## LuMoO4 (space group C2/c)
r2SCAN+U results
volume: 11.7 Å³ per atom

## AlC3Ho3 (space group Pmma)
r2SCAN meta-GGA results
formation energy: -0.55 eV per atom

## GaInMgSe4 (space group I-4)
r2SCAN+rVV10 results
shear modulus: 19 GPa
Young's modulus: 50 GPa

## B1 yttrium mononitride
r2SCAN meta-GGA results
density: 5.82 g/cm³
energy above competing phases: -335 meV/atom
cohesive energy: 6.42 eV/atom
lab value: density = 5.9 g/cm³ (cubic, theoretical density), cohesive energy = 1197 kJ/mol (heats of formation)

## Ga2MoTi3 (space group P1), NM calculation
r2SCAN meta-GGA results
volume: 15.9 Å³ per atom

## CoFe5 (space group Cmmm), (041) slab
r2SCAN meta-GGA results
surface energy: 2.78 J/m²

## K2Se5Sn2 (space group C2/c)
GW (G0W0 from HSE06) results
computed band gap: 2.17 eV

## Cu3Au-type Cu3Pt
r2SCAN meta-GGA results
net magnetic moment: 0.00 μB per atom

## ferrous oxide (space group C2/c)
DFT (HSE06) results
band gap of the HSE06 run from which G0W0 starts: 2.28 eV

## B4MnTi3 (space group Pm)
r2SCAN meta-GGA results
density: 5.00 g/cm³
energy above competing phases: 100 meV/atom
cohesive energy: 6.04 eV/atom
states at Fermi level: 0.30 per eV per atom

## In4LaNi (space group Cmcm), (010) slab, NM calculation
r2SCAN meta-GGA results
surface energy: 0.88 J/m²

## Ge3Mo5 (space group I4/mcm)
r2SCAN meta-GGA results
remark: the crystal is unstable
energy given off on taking up solid S: 1.44 eV per S atom

## HfMn6Sn6 (space group P6/mmm), (0001) slab
r2SCAN meta-GGA results
surface energy: 0.81 J/m²

## BiC2Zr3 (space group P6_3/mmc)
r2SCAN meta-GGA results
net magnetic moment: 0.00 μB per atom

## NaCl-type lanthanum nitride
r2SCAN meta-GGA results
net magnetic moment: 0.00 μB per atom

## FeMnSn4 (space group I422)
r2SCAN meta-GGA results
net magnetic moment: 0.00 μB per atom